Simulation summary

formula; space group; case; measured; method; calculated min. direct gap [eV]
InAlN2; I-42d; -; Al0.5In0.5N (alloy, wurtzite, P63mc): optical gap = 2.56 eV (film, sputtered on sapphire, degenerate n-type 10^20-10^21 cm-3, Burstein-Moss shifted); HSE06 hybrid DFT; 2.580
InGaTe5; I-4; (100) surface, 11.9 Å film; -; HSE06@PBE; 1.672